Computed values

NaTaO₃ crystallized in a perovskite lattice, pseudomorphic (111) layer, equibiaxial strain -2%, crystal symmetry P21/c / r²SCAN+rVV10 (remark: not checked against measurements) / average Na bond length 2.457 Å / shortest bond distance involving sodium 2.301 Å / ECN of Na 7.3 / maximum displacement of sodium atoms from their ideal sites 0.21 Å / average Ta bond length 1.973 Å / shortest bond distance involving tantalum 1.967 Å